DFT results

We ran r2SCAN+U on NiPtIrO6 (space group P-31c) (at 600 K) and found that its median mean free path of heat-carrying phonons is 18 nm, its median phonon group velocity (heat-carrying modes) is 2.5 km s⁻¹ and its τ_median of heat-conducting phonons is 7.4 ps.

We ran r2SCAN+U on KBaMnO4 (space group Pnma) (at 300 K) and found that its κ_lat (a axis) is 0.77 W m⁻¹ K⁻¹, its lattice contribution to the b-axis thermal conductivity is 0.74 W m⁻¹ K⁻¹ and its phonon thermal conductivity parallel to c is 0.72 W m⁻¹ K⁻¹.